Computed values

LDA run on double perovskite Ca2OsInO6, neutral vacant O site (Va_O) (next to 1 Os), 40 atoms per supercell, pure elements as reference (remark: not the ground state; doubtful: it includes the strain energy of another functional's geometry) finished: formation energy E_f = 4.97 eV
AM05 run on Ca3Cu2Ga9 (C2/m), neutral vacant Ga site (Va_Ga) (8-fold site), 28 atoms per supercell, pure elements as reference (remark: doubtful: it includes the strain energy of another functional's geometry) finished: formation energy E_f = 1.47 eV
LDA run on CaMoO4 (I41/amd), neutral Mo vacancy, 48-atom cell, from the pure elements (remark: doubtful: it includes the strain energy of another functional's geometry) finished: formation energy E_f = 17.06 eV
r2SCAN run on Ta2IrGa3 (P63/mmc), neutral Ga vacancy, 36-atom cell, from the pure elements finished: formation energy E_f = 1.43 eV